First-principles data

Compound & Space group & System & Method & Remark & Result \\
\hline
hexagonal Cu1 La3 Se7 Si1 & P63 & - & N12 & doubtful: it includes the strain energy of another functional's geometry & formation energy -1.42 eV atom⁻¹ \\
cubic B6 Sr1 & Pm-3m & uniaxial strain ∥ [110]: -1.5% & DFT (r2SCAN) & - & cell volume per atom 10.4 Å³/atom \\